Calculated properties

## Ag5Au5In (P-1)
r²SCAN results
DOS(EF) (with SOC): 0.28 per eV per atom

## tetragonal LaNiRhGaSb (P4/nmm, No. 129)
r²SCAN results
DOS(EF) (with SOC): 0.53 per eV per atom

## monoclinic Ba₂In₂Bi₂P (C2/m, No. 12)
r²SCAN+rVV10 results
DOS(EF) (with SOC): 0.26 per eV per atom

## orthorhombic Ba₇Al₄Sn₉ (Fmm2, No. 42)
r²SCAN results
DOS(EF) (with SOC): 0.40 per eV per atom